Calculated properties

- tetragonal Pb$_3$ZrNb$_2$O$_9$ in P4/mmm, +2% biaxial strain in the (001) plane: r2SCAN (remark: doubtful) energy relative to the unstrained cell 11.69 meV/atom
- tetragonal BaCuSnO$_4$ in I4mm, at 5 GPa: PBEsol (remark: doubtful) density of states within about 0.2 eV of the Fermi level 0.145 states/eV per atom
- cubic Pd$_2$LiBi in Fm$\bar{3}$m: PBEsol bulk modulus 101 GPa
- triclinic Cd$_3$Br$_4$Cl$_2$ in P$\bar{1}$, -1.2% biaxial strain in the (100) plane: r²SCAN+D3(BJ) volume 27.3 Å³ per atom